Simulation summary

Mn2STe (Pm) (+0.75% uniaxial strain along [100]) was studied in PBEsol, where its mean transverse strain equals -0.302 %. Si2GeO6 (C2) was studied in PBEsol, where its lattice constant a equals 8.666 Å, its lattice constant b equals 4.932 Å, its lattice constant c equals 5.511 Å, its density equals 3.170 g/cm³, its mean distance to the nearest neighbour equals 1.639 Å and its β of the conventional cell equals 90.65 °. Within PET-OMat-S (machine-learned potential), CaCd2ZnO4 (Pm) (+3.6% shear strain between [010] and [001]) is found to have an energy relative to the unstrained cell of 1.311 meV/atom and a shear stress of 0.725 GPa. Co3Ni3PdZn (P4mm) (-1.5% biaxial strain in the (110) plane) was studied in CHGNet 0.3.0 (machine-learned potential), where its energy relative to the unstrained cell equals 2.431 meV/atom and its mean in-plane stress, positive in tension equals -2.293 GPa.